Calculated properties

Compound & Space group & Case & Theory & Remark & Result \\
\hline
monoclinic HfO2 & P21/c & vanadium (V, which isn't a vacancy) on Hf's site, charge +2, spin 1/2, about C1 symmetry, nucleus: O with 3 Hf at 2.05 to 2.14 Å, 2.55 Å from the atom with the most spin & r2SCAN on HSE06 geometries & a lower, rearranged state exists; in a test radical the isotropic part was over 25% off the all-electron value & ¹⁷O A$_{iso}$ -23.7 MHz; ¹⁷O anisotropic hfi parameter (A∥ − a)/2 -22.8 MHz \\
rutile tin dioxide & - & Ta substitutional on Sn neighboring an Al substitutional on Sn, charge +1, spin 1/2, about Cs symmetry, nucleus: O with 1 Al at 2.03 Å and 2 Sn at 2.21 to 2.25 Å, with the most spin & r2SCAN on HSE06 geometries & in a test radical the isotropic part was over 25% off the all-electron value & ¹⁷O A$_{iso}$ -82.9 MHz; ¹⁷O anisotropic hfi parameter (A∥ − a)/2 -102 MHz \\
m-zirconia & - & Ta substitutional on Zr neighboring a Ge substitutional on Zr, charge 0, spin 1/2, about C1 symmetry, nucleus: O with 1 Ge at 1.84 Å and 2 Zr at 2.12 to 2.16 Å, 1.84 Å from the atom with the most spin & PBEsol on HSE06 geometries & this charge is never the stable one & ¹⁷O A$_{iso}$ -60.3 MHz; ¹⁷O anisotropic hfi parameter (A∥ − a)/2 -12.3 MHz; nuclear quadrupole coupling constant of ¹⁷O -4.40 MHz; Voronoi atomic spin population ρ 0.080 electrons \\
corundum (alumina) & - & Zr substitutional on Al neighboring a F substitutional on O, charge -1, spin 1/2, about C1 symmetry, nucleus: O with 3 Al at 1.81 to 1.98 Å and 1 Zr at 2.15 Å, 2.15 Å from the atom with the most spin & HSE06 & - & ¹⁷O A$_{iso}$ -5.59 MHz; ¹⁷O anisotropic hfi parameter (A∥ − a)/2 -5.85 MHz; nuclear quadrupole coupling constant of ¹⁷O 2.88 MHz; η 0.38; Voronoi atomic spin population ρ 0.048 electrons; PAW-sphere s spin population of the atom 0.001 electrons \\
HfSiO4 & I41/amd & Y on Hf's site next to Y on Hf's site, charge 0, spin 1, about C2h symmetry, nucleus: O with 1 Si at 1.61 Å, 1 Y at 2.20 Å and 1 Hf at 2.23 Å, 2.91 Å from the atom with the most spin, mean of 4 alike & PBEsol on HSE06 geometries & - & ¹⁷O A$_{iso}$ -1.60 MHz; ¹⁷O anisotropic hfi parameter (A∥ − a)/2 -3.50 MHz; Voronoi atomic spin population ρ 0.046 electrons \\
alpha-quartz silica & - & Be substitutional on Si, charge -1, spin 1/2, about C1 symmetry, nucleus: O with 2 Si at 1.61 to 1.62 Å, 2.66 Å from the atom with the most spin & r2SCAN on HSE06 geometries & in a test radical the isotropic part was over 25% off the all-electron value & ¹⁷O A$_{iso}$ -9.25 MHz; ¹⁷O anisotropic hfi parameter (A∥ − a)/2 -2.46 MHz \\
β-gallium oxide & - & Zn substitutional on Ga neighboring a Ge substitutional on Ga, charge +1, spin 1/2, on the Ga site with 4 O at a mean 1.84 Å and the Ga site with 4 O at a mean 1.84 Å, about C1 symmetry, nucleus: O with 2 Ga at 1.91 to 2.03 Å and 1 Zn at 2.01 Å, with the most spin & HSE06 & - & ¹⁷O A$_{iso}$ -69.5 MHz; ¹⁷O anisotropic hfi parameter (A∥ − a)/2 -112 MHz; nuclear quadrupole coupling constant of ¹⁷O -9.71 MHz; η 0.31; Voronoi atomic spin population ρ 0.716 electrons; PAW-sphere s spin population of the atom 0.014 electrons \\
hexagonal lanthanum oxide & P$\bar{3}$m1, No. 164 & Bi substitutional on La, charge +1, spin 1/2, about C3v symmetry, nucleus: O with 1 Bi at 2.14 Å and 3 La at 2.42 to 2.43 Å, 2.75 Å from the atom with the most spin & r2SCAN on HSE06 geometries & this charge is never the stable one; in a test radical the isotropic part was over 25% off the all-electron value & ¹⁷O A$_{iso}$ 4.10 MHz; ¹⁷O anisotropic hfi parameter (A∥ − a)/2 -1.12 MHz \\
tetragonal SrTiO3 & I4/mcm & Au on Ti's site, charge 0, spin 1/2, about C1 symmetry, nucleus: O with 1 Au at 1.98 Å, 1 Ti at 2.00 Å and 3 Sr at 2.59 to 2.84 Å, 1.98 Å from the atom with the most spin, mean of 2 alike & DD-PBE0 on HSE06 geometries & this charge is never the stable one; some of the distortion may be the host's own & ¹⁷O A$_{iso}$ -12.0 MHz; ¹⁷O anisotropic hfi parameter (A∥ − a)/2 -4.85 MHz; nuclear quadrupole coupling constant of ¹⁷O -8.86 MHz; Voronoi atomic spin population ρ 0.025 electrons \\
ordered Hf$_{0.5}$Zr$_{0.5}$O$_2$ & Pc, No. 7 & O interstitial neighboring a Ta substitutional on Hf, polar orthorhombic phase, Hf and Zr in alternate (001) planes, charge -2, spin 1/2, about C1 symmetry, nucleus: O with 2 Zr at 2.07 to 2.17 Å, 1 Hf at 2.08 Å and 1 Ta at 2.65 Å, 2.65 Å from the atom with the most spin & PBEsol on HSE06 geometries & - & ¹⁷O A$_{iso}$ -3.55 MHz; ¹⁷O anisotropic hfi parameter (A∥ − a)/2 -0.39 MHz; nuclear quadrupole coupling constant of ¹⁷O -1.34 MHz; Voronoi atomic spin population ρ 0.007 electrons \\
bixbyite yttrium oxide & - & Si substitutional on Y, charge 0, spin 1/2, on the Y site with 6 O at a mean 2.28 Å, about C1 symmetry, nucleus: O with 4 Y at 2.23 to 2.30 Å, 4.26 Å from the atom with the most spin, mean of 2 alike & HSE06 & this charge is never the stable one & ¹⁷O A$_{iso}$ -17.7 MHz; ¹⁷O anisotropic hfi parameter (A∥ − a)/2 -3.33 MHz; nuclear quadrupole coupling constant of ¹⁷O -1.00 MHz; η 0.34; Voronoi atomic spin population ρ 0.064 electrons; PAW-sphere s spin population of the atom 0.002 electrons \\
rutile TiO2 & P42/mnm & Zn on Ti's site, charge -1, spin 1/2, about Cs symmetry, nucleus: O with 3 Ti at 1.93 to 2.00 Å, 2.72 Å from the atom with the most spin, mean of 2 alike & HSE06 & this charge is never the stable one & ¹⁷O A$_{iso}$ -7.70 MHz; ¹⁷O anisotropic hfi parameter (A∥ − a)/2 -5.40 MHz; nuclear quadrupole coupling constant of ¹⁷O 1.88 MHz; η 0.83; Voronoi atomic spin population ρ 0.030 electrons; PAW-sphere s spin population of the atom 0.001 electrons \\
zircon (ZrSiO$_4$) & - & N substitutional on O neighboring a F substitutional on O, charge -1, spin 1/2, about Cs symmetry, nucleus: O with 1 Si at 1.61 Å and 2 Zr at 2.15 to 2.18 Å, 2.15 Å from the atom with the most spin & r2SCAN on HSE06 geometries & this charge is never the stable one; in a test radical the isotropic part was over 25% off the all-electron value & ¹⁷O A$_{iso}$ 2.58 MHz; ¹⁷O anisotropic hfi parameter (A∥ − a)/2 -1.46 MHz \\
B4 zinc oxide & - & O monovacancy neighboring a S substitutional on O, charge +1, spin 1/2, about Cs symmetry, nucleus: O with 4 Zn at 1.93 to 1.99 Å, 3.49 Å from the atom with the most spin, mean of 2 alike & r2SCAN on HSE06 geometries & this charge is never the stable one; in a test radical the isotropic part was over 25% off the all-electron value & ¹⁷O A$_{iso}$ -20.3 MHz; ¹⁷O anisotropic hfi parameter (A∥ − a)/2 -5.78 MHz \\
c-indium oxide & - & Ti substitutional on In neighboring a N substitutional on O, charge +3, spin 1/2, on the In site with 6 O at a mean 2.19 Å, about C1 symmetry, nucleus: O with 4 In at 2.09 to 2.30 Å, 3.24 Å from the atom with the most spin & PBEsol on HSE06 geometries & - & ¹⁷O A$_{iso}$ -1.99 MHz; ¹⁷O anisotropic hfi parameter (A∥ − a)/2 -2.58 MHz; nuclear quadrupole coupling constant of ¹⁷O -1.86 MHz; Voronoi atomic spin population ρ 0.015 electrons \\
B1 magnesium oxide & - & Mg monovacancy neighboring a Ti substitutional on Mg, charge +1, spin 1/2, about Cs symmetry, nucleus: O with 5 Mg at 2.01 to 2.05 Å, 3.05 Å from the atom with the most spin & PBEsol on HSE06 geometries & HSE06, which gave the structure, may spread the hole too far & ¹⁷O A$_{iso}$ -2.37 MHz; ¹⁷O anisotropic hfi parameter (A∥ − a)/2 -10.3 MHz; nuclear quadrupole coupling constant of ¹⁷O 0.96 MHz; Voronoi atomic spin population ρ 0.068 electrons \\